DFT results

* methylated amorphous SiO2 (a model of SiOCH), with 2.8 Si-CH3 and 1.4 OH per nm², reaction O-H* + butanal → O-(butanal·H)*, 1.45 nm² cell, gas at 10 Pa: transition-state theory on ωB97M-V//r2SCAN+rVV10 (remark: r2SCAN+rVV10 missed its lab check on sticking probabilities; one patch of a glass that a learned potential made; the product can fall back, so it assumes a further step that takes 1 s; the slab may have a lower form) log10 of the net rate per site in s⁻¹ at 150 °C, for this reaction in the absence of competing ones -13.6, log10 of the net rate per site in s⁻¹ at 250 °C, for this reaction in the absence of competing ones -11.2, log10 of the net rate per site in s⁻¹ at 350 °C, for this reaction in the absence of competing ones -9.6, log10 of the net rate per site in s⁻¹ at 450 °C, for this reaction in the absence of competing ones -9.4